La3 Pd1, (100) slab, ≈7-Å-thick layer by PBEsol+SOC => electronic density of states near the Fermi level (within about 0.2 eV) 1.279 states/eV per atom
RhTeBr (P3m1) by HISS => calculated minimum vertical band gap 2.518 eV, harmonic mean of the directional hole effective masses 0.993 mₑ